Simulation summary

We ran AM05 on tetragonal Sc3HfAg4 (I4/mmm, No. 139) (I4/mmm site ordering, fraction of unlike pairs = 42%) (remark: doubtful: it includes the strain energy of another functional's geometry) and found that its formation energy is -0.18 eV per atom.
We ran PBEsol on orthorhombic HfSeTe (I212121, No. 24) and found that its formation energy is -0.64 eV per atom.
We ran rMS-RPBEl on cubic Mg2Sc6N (Fm-3m, No. 225) and found that its formation energy is -0.40 eV per atom.
When tetragonal HfTiNbSn (P4mm, No. 99) is calculated with r2SCAN+SOC, the formation energy is -0.28 eV per atom.